At the harmonic transition-state theory on r²SCAN+rVV10//rev-vdW-DF2 level, the reaction Mo(N(CH3)2)4* → Mo(N(CH3)2)3* + N(CH3)2* on Si-terminated tetragonal MoSi2(112) precovered with 4.8 H per nm² (1.65 nm² cell) (remark: the same calculation in rev-vdW-DF2 missed its lab check on clean surfaces' barriers; the saddle has no imaginary mode on a rigid slab; the surface itself rearranges; may be too fast, as any rise to the separated fragments isn't counted) shows a log10 of the forward rate constant in s⁻¹ (200 °C) of 7.7, a log10 of the forward rate constant in s⁻¹ (300 °C) of 8.7 and a log10 of the forward rate constant in s⁻¹ (400 °C) of 9.5.

According to r²SCAN+rVV10, a regular Si-O bond near the interface of SiO2 on the polar faces of GaN (1.3 Å into the amorphous SiO2 from interface 1, the Ga face, (0001), of GaN against SiO2, total charge 0, reaction: Si-O + NH3 → Si-NH2 + H-O) (remark: one path at one site in one model; not checked against measurements) has a forward barrier of 3.36 eV, a reverse barrier of 2.99 eV and a reaction energy (final less initial state) of 0.37 eV.

At the DFT-r2SCAN level, a Mg–H defect pair (Mg<sub>Al</sub>–H<sub>i</sub>) in rhombohedral perovskite LaAlO<sub>3</sub> (charge -2, C1 symmetry, atom: the defect's H, with 2 La, 4 O and 1 Mg as neighbours) (remark: may depend on the cell's size and k-points) shows an on-site force constant (stiffest axis, with all other atoms held) of 12.5 eV/Å², an on-site force constant (middle axis, with all other atoms held) of 4.78 eV/Å², an on-site force constant (softest axis, with all other atoms held) of 4.29 eV/Å² and a harmonic zero-point energy with H less that with D of 72 meV.

At the rev-vdW-DF2 level, the elementary step Ni(PF<sub>3</sub>)<sub>2</sub>* + * → Ni(PF<sub>3</sub>)* + PF<sub>3</sub>* on Al-terminated NiAl(100) (remark: this method puts whole depositions too far uphill) shows a reaction energy (each species adsorbed separately) of -1.19 eV.